Simulation summary

At the r2SCAN+rVV10 level, Sr9As4S15 (space group R3m) shows a bulk over shear modulus of 1.84, a longitudinal sound speed of 4.48 km/s, a transverse sound speed of 2.51 km/s, a mean sound speed of 2.80 km/s, a Debye temperature of 282 K and a minimum lattice thermal conductivity of 0.61 W/(m K).
At the DFT-r2SCAN level, SrMg2In (space group P4/nmm) shows an electrons per atom (filled shells, In 5s) of 1.6, a band centre from the Fermi level (filled shells, In 5s) of -5.51 eV, an electrons per atom (filled shells, In 5p) of 3.7 and a band centre from the Fermi level (filled shells, In 5p) of -1.57 eV.
At the r2SCAN+U level, trigonal KCaPuF₆ (space group P-31c, #163) shows a field gradient Vzz (K) of 1.12 ×10²¹ V/m², a field gradient's asymmetry (K) of 0.19, a quadrupole coupling size (K) of 1.63 MHz, a highest NQR line (K) of 0.822 MHz, a field gradient Vzz (Ca) of 2.80 ×10²¹ V/m² and a field gradient's asymmetry (Ca) of 0.05.
According to DFT-r2SCAN, tetragonal Li₂AlBS₄ (space group I-4, #82) has a theoretical least direct gap of 3.50 eV.